DFT results

| Crystal | Symmetry | System | Method | Remark | Result |
|---|---|---|---|---|---|
| PtZnGa | P-62m | - | DFT (PBEsol) | - | frequency of the lowest Γ-point optical mode (negative values denote imaginary frequencies) 78.99 cm-1; phonon-limited basal-plane resistivity at 300 K 14.81 μΩ cm; phonon-limited electrical resistivity ρc at 300 K 31.96 μΩ cm; dimensionless electron–phonon coupling λel-ph 0.452; average distance an electron travels between collisions at 300 K 9.321 nm |
| HfNi2Si2 | I4/mmm | - | r2SCAN meta-GGA | - | volume per atom 13.3 Å3/atom |
| AlP | P42/mnm | (100)-plane biaxial strain: -1.5% | DFT-LDA | without LO-TO splitting | top zone-centre optical mode 474 cm-1 |
| Ba2Mg3Si | R-3m | - | DFT-LDA | - | E_form -0.18 eV atom⁻¹ |
| KAlS2 | I-4m2 | - | DFT (PBEsol) | - | theoretical band gap 2.49 eV |
| Na2PdF3Br | Amm2 | - | r2SCAN meta-GGA | doubtful | harmonic mean of the directional hole effective masses 0.985 m_e |
| CoCrO3 | R-3 | - | DFT (PBEsol) | doubtful: a reported test of magnetic order or of stability may not show what is said of it | maximum atom-resolved spin moment 2.265 Bohr magnetons |
| thortveitite-type Co2As2O7 | - | under 15 GPa | PBEsol+U+SOC | - | magnetic moment per atom 0.54 Bohr magnetons per atom |
| Ga4Se3S2 | C2/m | - | BEEF-vdW | - | density of electronic states g(E) within roughly 0.2 eV on either side of the Fermi level 0.215 states/eV per atom |
| RbTaF6 | Fm-3m | +3% uniaxial strain along [111], other dimensions held | DFT (PBEsol) | - | strain energy Es 1.036 meV per atom; stress along the uniaxial loading direction (positive for tension) 0.416 GPa |
| TiAlSb | P4/nmm | cell parameters taken from TiGaSb | r2SCAN meta-GGA | - | room-temperature resistivity 51.1 μΩ cm |
| Ga4SnBi2Se | I-42m | - | SevenNet-l3i5+D3(BJ) (machine-learned potential) | - | isotropic shear modulus μ (Hill approximation) 6.50 GPa; aggregate Young's modulus Y (VRH) 18.57 GPa; C11 54.60 GPa; C12 39.86 GPa; C13 37.12 GPa; C33 50.16 GPa |